Simulation summary

Compound; Space group; System; Functional; Remark; Result; lab value
SrCaOsH₆; F-43m, no. 216; -; PW91; -; "transverse speed of sound in a polycrystal 2.560 km/s; elastic Debye temperature 374.3 K"; -
Hf₂CN; P4/mmm, no. 123; neutral V_Hf defect (next to 4 C and 2 N), 32-atom supercell; r²SCAN; -; density of states within about 0.4 eV of the Fermi level 0.186 states/eV per atom; -
rhombohedral bismuth ferrite; -; neutral Bi_Fe defect, 30 atoms per supercell, pure elements as reference; GGA-PBEsol; doubtful; formation energy 2.66 eV; -
(110)-oriented KHg₂ surface; Imma, no. 74; 10.8-Å-thick slab; r²SCAN; -; "mean distance to the nearest neighbour 3.211 Å; distance between the film's outermost nuclei 10.08 Å; shortest distance between two atoms 3.035 Å"; -
TaNbCN; P3m1; neutral Nb vacancy, 36-atom cell, from the pure elements; GGA-PBEsol; -; formation energy 4.60 eV; -
calcite-type GaBO3; R-3c; Si substituting for B, 1 in 8; GGA-PBEsol; -; "lattice constant a 4.639 Å; lattice constant c 14.31 Å; mean distance from the doped site to its 3 nearest neighbours 1.674 Å; change in volume per atom 3.179 %"; -
Hf₃Si₃N₈; R3, no. 146; -; HSE06@PBE; -; "theoretical widest gap near the Fermi level 4.023 eV; theoretical gap between filled and empty levels 4.023 eV"; -
Na₂CoGaO₄; C2/m, no. 12; N_O defect (next to 2 Co and 1 Ga), site fraction 1/16; GGA-PBEsol; -; "theoretical widest gap near the Fermi level 0.557 eV; theoretical gap between filled and empty levels 0.398 eV"; -
tetragonal tin monoxide; -; 2D sheet, 2-layer slab; PBE+D3(BJ); -; electron affinity 3.48 eV; SnO (P4/nmm): electron affinity = 3.8 eV (printed film about 4 nm thick, UPS)
CoRhCu₂Al₈; P422, no. 89; -; GGA-PBEsol; -; volume 14.4 Å³/atom; -
(11-20)-oriented trigonal barium disilicide surface; -; 10.2-Å-thick slab; LDA; -; density of states within about 0.2 eV of the Fermi level 0.334 states/eV per atom; -
zirconium disulfide; -; neutral V_S defect in a sheet, 36-atom supercell; GGA-PBEsol; -; "height between the outermost atoms 3.132 Å; mean outward shift of the defect site's first shell of neighbours 0.392 Å; largest shift of a host atom 0.392 Å"; -